1. Al2Cu (space group P-3m1): PBEsol density of states within about 0.2 eV of the Fermi level 0.244 states/eV per atom, mean Fermi velocity 10.07 10⁵ m/s
2. MgHgTe2 (space group P4/mmm): PBEsol+D3(BJ) density of states within about 0.2 eV of the Fermi level 0.346 states/eV per atom
3. Ti2ZrS3Se3 (space group P3m1), +4.5% strain applied along the [1-100] axis: r2SCAN (remark: doubtful) density of states within about 0.2 eV of the Fermi level 0.106 states/eV per atom
4. Mo2Zr2TiN5 (space group R-3m): PBE (remark: doubtful: the k-mesh, or the interpolation on it, may be too coarse) density of states within about 0.2 eV of the Fermi level 0.507 states/eV per atom